Computed values

## beta-Sn (space group No. 141), (100) surface plane, 11.6 Å thick film
WC results
N(E) within ~0.2 eV of E_F: 0.543 states/eV per atom

## HfTa2C3 (space group No. 139), (001) surface plane, 6.7 Å thick film
r²SCAN results
remark: doubtful: the k-mesh, or the interpolation on it, may be too coarse
N(E) within ~0.2 eV of E_F: 0.222 states/eV per atom

## PbSi7 (space group No. 160)
r2SCAN+SOC results
N(E) within ~0.2 eV of E_F: 0.115 states/eV per atom

## HfTaC2 (space group No. 166), (11-20) surface plane, 6.4 Å thick film
GGA-PBEsol results
N(E) within ~0.2 eV of E_F: 0.428 states/eV per atom